TiV2N (P4/nmm), (100) surface, 7.5 Å film by DFT (r2SCAN) => calculated band-gap energy 0.00 eV
CaZr5N6 (C2/m), (010) surface, 14.6 Å film by HISS => calculated band-gap energy 0.00 eV
MnFe3PtNi3 (Cm) by DFT (r2SCAN) (remark: not the ground state) => calculated band-gap energy 0.00 eV
Zr8Au (I4/mmm) by HSEsol => calculated band-gap energy 0.00 eV
Cu2HgGeSe3Te (Amm2) by MN15 => calculated band-gap energy 1.65 eV
Al2Te2S3 (C2/m) by HSE06+D3(BJ) => calculated band-gap energy 1.20 eV
MgTaRuIr (F-43m), (110) surface, 11.0 Å film by DFT (r2SCAN) => calculated band-gap energy 0.00 eV
Y2Ir6B (Fm-3m) by hybrid DFT (HSE06) => calculated band-gap energy 0.00 eV
Ba2SrV2O8 (R-3m) by DD-PBE0 => calculated band-gap energy 6.28 eV
BeZnSe2 (Pmc2_1), (010) surface, 6.6 Å film by TASK => calculated band-gap energy 3.98 eV
Pb2SnSeTe2 (P3m1) by HISS+SOC => calculated band-gap energy 0.21 eV
HfSeHBr (R3m), 2D slab, 1 layer by HISS+SOC => calculated band-gap energy 3.13 eV
UO2F2 (R-3m) by HSE06+D3(BJ) => calculated band-gap energy 4.99 eV
CrMnSb2O8 (Cmmm) by hybrid DFT (HSE06) (remark: not the ground state) => calculated band-gap energy 2.07 eV
MgAu2AgAl2 (P-3m1), (10-10) surface, 15.5 Å film by N12 => calculated band-gap energy 0.00 eV
YAu3 (Pmmn) by OFR2 => calculated band-gap energy 0.00 eV
Ga4Al2N3AsP2 (R3) by r2SCAN-L => calculated band-gap energy 0.00 eV
LaCoGe3 (I4mm), (100) surface, 8.6 Å film by HSE03 => calculated band-gap energy 0.00 eV [experiment: bulk LaCoGe3 (I4mm): band gap = 0 eV (a metal, no gap)]
MgS2 (R-3m), (11-20) surface, 3.9 Å film by r2SCAN+D4 => calculated band-gap energy 2.12 eV
Sc5Ru4In (P4/mmm), (101) surface, 6.3 Å film by HISS => calculated band-gap energy 0.00 eV
Rb2SrZn2Se4 (C2/m) by WC => calculated band-gap energy 1.54 eV
Mg3Pt7, (100) film, about 14 Å thick ({110} on the underlying cubic axes), with Zn for the outermost Mg by hybrid DFT (HSE06) => calculated band-gap energy 0.00 eV
Fe4CoSi (P4/mmm) by hybrid DFT (HSE06) => calculated band-gap energy 0.00 eV
Ag4Zn2Ga5 (C2/m), (001) surface, 6.3 Å film by DFT (r2SCAN) => calculated band-gap energy 0.00 eV